First-principles data

Calculations on BiBrSn (space group P3m1) with r2SCAN+D3(BJ) yield an atomic volume of 33.9 A^3/atom.